Simulation summary

At the HSE03 level, the (100) face of V8Cr [I4/mmm] (13.3 Å thick) shows a work function Φ of 3.72 eV.
At the vdW-DF2 level, the (101) face of Ti2VGe2 [P4/mbm] (10.8 Å thick) shows a work function Φ of 4.32 eV.
According to DFT-PBEsol, the (10-10) face of LaNiIn [P-62m] (12.8 Å thick) has a work function Φ of 2.84 eV.
At the optB86b-vdW level, the (110) face of V2MoMn [Fm-3m] (4.2 Å thick) shows a work function Φ of 4.61 eV.
At the SCAN level, the (100) surface of RuAl2 [Fddd] (8.2 Å film) shows a work function Φ of 4.71 eV.
According to DFT-HSE06, the (110) face of PtAg [P4/nmm] (3.9 Å thick) has a work function Φ of 5.07 eV.
According to DFT-PBEsol, the (001) face of Ta3Zn2N [P4132] (6.9 Å thick) has a work function Φ of 4.11 eV.
At the DFT-HSE06 level, the (001) face of Sc6Rh5Ge [Immm] (20.5 Å thick) shows a work function Φ of 3.76 eV.
According to DFT-HSE06, the (10-10) face of Hf2Ni4ZnIn [P-3m1] (7.2 Å thick) has a work function Φ of 3.98 eV.
According to DFT (LDA), the (100) face of SrRhGe3 [I4mm] (6.6 Å thick) has a work function Φ of 4.01 eV.
At the DFT-HSE06 level, the (11-20) face of HfCu2 [P6/mmm] (6.3 Å thick) shows a work function Φ of 4.12 eV.
According to DFT-PBEsol, the (0001) face of Pd3In [P63/mmc] (20.4 Å thick) has a work function Φ of 4.95 eV.
At the SG4 level, the (100) surface of Sc2SnO2 [I4/mmm] (3.6 Å film) shows a work function Φ of 4.46 eV.
At the optPBE-vdW level, a (001) slab of SrMgZn (~8 Å thick, indexed on the ordered crystal's axes, outermost Sr replaced by Ca) shows a work function Φ of 2.77 eV.
At the N12 level, an atomically thin sheet of SbTeBr [P3m1] (5 ML) (remark: doubtful) shows a work function Φ of 6.13 eV.
At the DFT-HSE06 level, the (100) face of Pd4AgSn [C2/m] (4.2 Å thick) shows a work function Φ of 4.53 eV.
According to r2SCAN+D3(BJ), the (100) face of indium bismuthide (InBi) [P4/nmm] (9.8 Å thick) has a work function Φ of 4.03 eV.
At the r2SCAN+D3(BJ)+SOC level, the (11-20) face of AgAuPdSn [P3m1] (4.6 Å thick) shows a work function Φ of 4.66 eV.
According to HISS, the (100) face of TiCo2Al [Imm2] (9.2 Å thick) (remark: doubtful: a missing or small moment may come from starting with too little spin, or none) has a work function Φ of 4.02 eV.
According to DFT-HSE06, the (100) face of lanthanum diantimonide (LaSb2) [P4/nmm] (13.6 Å thick) has a work function Φ of 2.89 eV.
According to r2SCAN+SOC, the (110) face of TaWN2 [Cmc21] (4.1 Å thick) has a work function Φ of 3.47 eV.
According to DFT-r2SCAN, the (010) face of PdAu3In [Cmcm] (10.7 Å thick) has a work function Φ of 4.87 eV.
According to v2-sregTM, the (110) face of TaPt [Pmma] (8.7 Å thick) has a work function Φ of 4.51 eV.
According to DFT-r2SCAN, the (11-20) face of Ti4InGeN2 [P-6m2] (7.6 Å thick) has a work function Φ of 3.55 eV.